Computed values

* hydroxylated h-La2O3(0001) with 10.0 OH/nm², reaction O-H* + Ti(NMe2)4 → O-Ti(NMe2)3* + HNMe2 (first ligand exchange), 1.20 nm² cell: HSE06-D3(BJ)//r²SCAN+rVV10 (remark: r2SCAN+rVV10 missed its lab check on barriers) surface reaction barrier from the adsorbed reactant, E_act 0.28 eV, energy of the transition state above the separated reactants -1.26 eV, ΔE‡_rev (adsorbed products) 0.83 eV, maximum uphill energy along the full pathway through desorption, from any state to any later one 0.28 eV
* amorphous Ga-Zn oxide (Ga:Zn = 1:5), O atom (bonded to 4 Zn; 2.65 Å from the defect) at interstitial H (charge +1; as a hydroxyl; nearest metals Zn at 2.4 Å, Zn at 2.5 Å, Zn at 2.5 Å, Zn at 2.6 Å and Zn at 2.8 Å): LAK on r²SCAN geometries (remark: such values missed their lab check; a learned potential made the glass; includes a lasting rearrangement of the glass; the sign means little, as η is near 1) electric quadrupole coupling constant C_Q of the O-17 nucleus -1.66 MHz
* shorted metal-ferroelectric-metal structure of Pca2_1 Hf0.5Zr0.5O2(001) with Ta-terminated TaN(111) as top and bottom electrodes, 8 cation planes thick, ordered alloy, rock-salt TaN strained to fit the film, abrupt single-domain model, polarization counted from cubic fluorite, with 1/2 O added and 1/2 H added for each outermost cation at its top interface: LDA on r²SCAN+rVV10 geometries (remark: not checked against measurements; an electrode reconstructed; a band edge may be pinned at the Fermi level; such voltages were far off in lab checks, mostly with the wrong sign) built-in potential difference at zero D field (electron SBH, top minus bottom) -0.42 V
* gaseous ZrF(NMe2)2, name: bis(dimethylamido)fluorozirconium: G0W0@ωB97X-D3(BJ)//ωB97X-D3(BJ) (remark: not checked against measurements) EB of occupied level 13 (numbered from the HOMO, degenerate levels grouped) 15.5 eV, EB of occupied level 14 (numbered from the HOMO, degenerate levels grouped) 15.6 eV, EB of occupied level 15 (numbered from the HOMO, degenerate levels grouped) 16.1 eV, EB of occupied level 16 (numbered from the HOMO, degenerate levels grouped) 20.0 eV, EB of occupied level 17 (numbered from the HOMO, degenerate levels grouped) 23.0 eV, EB of occupied level 18 (numbered from the HOMO, degenerate levels grouped) 27.2 eV
* GaN, Ga vacancy next to O at the N position (V_Ga–O_N), net spin 1 μB at charge +1 and 2 μB at charge 0: HISS (remark: the spin is unsure; may be a broken-symmetry spin state; such values missed their lab check) E_rel (q = +1, from the q = 0 geometry) 0.73 eV, SHR in charge state +1, from the geometry of charge state 0 18, ħω_eff, charge state q = +1, along the +1/0 configuration coordinate 37 meV, E_rel (q = 0, from the q = +1 geometry) 0.72 eV, SHR in charge state 0, from the geometry of charge state +1 17, ħω_eff, charge state q = 0, along the +1/0 configuration coordinate 38 meV
* non-crystalline Ga2O3, O atom (bonded to 3 Ga; 2.54 Å from the defect) at an O vacancy holding one H (charge -1; as H on metal; the missing O was bonded to 3 Ga; nearest metals Ga at 1.5 Å, Ga at 1.8 Å, Ga at 2.2 Å, Ga at 3.3 Å and Ga at 3.4 Å): r²SCAN (remark: such values missed their lab check; a learned potential made the glass; metals trap two of the electrons) electric quadrupole coupling constant C_Q of the O-17 nucleus 6.35 MHz, quadrupolar asymmetry parameter ηQ 0.36
* AlSb, O at the Sb position (O_Sb), charge +1, O relaxed off the site, no free-carrier scattering: r²SCAN + T-matrix and Boltzmann transport (remark: this method missed its lab check on dopants that give free carriers; the defect's scattering is probably a little low) defect concentration for a 10% reduction in lattice thermal conductivity at room temperature 1.4e+18 cm^-3, defect concentration for a 50% reduction in lattice thermal conductivity at room temperature 1.7e+19 cm^-3
* As_Ga in free-standing monolayer GaSe: HSE (remark: a charge is only barely stable) stable charge state at midgap Fermi level 0.00 e, maximum stable charge state 2 e, minimum stable charge state -2 e
* interstitial O in amorphous In-Ga-Zn oxide (In:Ga:Zn = 5:1:6), mean over sites: HSE06 (relaxed in HSE06) (remark: a learned potential made the glass; not checked against measurements, and a related check on crystals missed) correlation energy U -0.96 eV
* SiCl4 adsorbed on (112)-oriented, Si-terminated tetragonal WSi2 after prior adsorption of 14.5 F atoms/nm², 1.24 nm² cell: optB88-vdW//rev-vdW-DF2 (remark: the same calculation in rev-vdW-DF2 missed its lab check on clean surfaces; the surface itself rearranges; the layer rearranges into a lower form than its reference; the layer has a lower arrangement that the search missed; may include a further rebuilding of the surface) energy of adsorption (negative = exothermic) -0.52 eV, ΔE_ads relative to the clean surface (positive = weaker adsorption) -0.01 eV
* breaking of the Sc-N bond in a cluster model of ScN, Sc(OH)2(H2O)-NHSc(OH)2(H2O), on reaction with H3PO4 in the aqueous phase, 3 further explicit waters, etchant at 1 mol/L, a path on which the metal first binds the new group: ωB97M-V/SMD//B3LYP-D4 (remark: this method missed its lab check; includes the metal's uptake of water; the metal may hold too few waters; forms with a further bridge, which can be much lower, were left out) electronic energy of the uncleaved intermediate with a new non-water group attached to the metal, relative to the sum of the isolated reactant energies -252.2 kJ/mol, electronic energy of TS2 (Sc-N bond cleavage and H transfer) relative to the separated reactants -186.2 kJ/mol
* dissociation of adsorbed CH3OH into adsorbed CH3O and H on O-precovered Mo(110) (10.7 O atoms per nm²), 1.12 nm² cell: optB88-vdW//rev-vdW-DF2 (remark: the same calculation in rev-vdW-DF2 missed its lab check on clean surfaces' barriers; the layer has a lower arrangement that the search missed; any barrier to entering the layer is left out) ETS − E(gas-phase reactant) -0.38 eV
* Nb diffusing along the Σ11 (113)[1-10] STGB of fcc Rh: RPBE (remark: the same calculation in r2SCAN missed its lab check) E_segr vs the solute in its ground-state site in bulk Rh (<0 = bound) -0.04 eV
* Si, Li interstitial next to Au on a lattice site (Li_i–Au_Si), charge 0, spin 1, about C3v symmetry, nucleus: Si with 4 Si at 2.33 to 2.36 Å, 3.8 Å from the atom with the most spin, mean of 3 alike: r²SCAN on HSE06 geometries (remark: the ground state is unsure) N↑ − N↓ in the atom's Voronoi cell 0.025 electrons
* interstitial N2 in a-InGaZnO with In:Ga:Zn = 1:1:4, mean over sites beside voids: DD-PBE0 + transition-state theory with r²SCAN prefactors (remark: a learned potential made the glass; not checked against measurements; a lower hop is often missed; one hop doesn't show how mobile it is) log10 rate of the lowest-barrier N2 diffusion hop, in s⁻¹, charge state 0, T = 100 °C -11.9, log10 rate of the lowest-barrier N2 diffusion hop, in s⁻¹, charge state 0, T = 250 °C -5.0, log10 rate of the lowest-barrier N2 diffusion hop, in s⁻¹, charge state 0, T = 400 °C -1.1
* aqueous complexation reaction [Fe(H2O)6]³⁺ + C7H5O2⁻ = [Fe(C7H5O2)(H2O)5]²⁺ + H2O, ligand, in any protonation state: benzoate: PBE0-D3(BJ)/SMD//B3LYP-D4 with no outer waters (remark: the same calculation in ωB97M-V/SMD missed its lab check; the method's mean absolute error on like measurements is 10.0 log units) common logarithm of the equilibrium binding constant at 25 °C 15.6